Simulation summary

Task: estimate the ωB97M-V//ωB97X-D3(BJ) result for gaseous Mg(OAc)2 (name: bis(acetato)magnesium) (remark: not checked against measurements; the ion is at best metastable).
Answer: adiabatic electron affinity EA_ad -0.25 eV and vertical detachment energy of the anion 0.60 eV

Q: What does ωB97M-V//ωB97X-D3(BJ) give for gaseous Ta(NtBu)H2 (name: (tert-butylimido)dihydridotantalum) (remark: not checked against measurements; a ground state's spin is unsure)?
A: The adiabatic electron affinity EA_ad is 0.88 eV and the vertical detachment energy of the anion is 1.16 eV.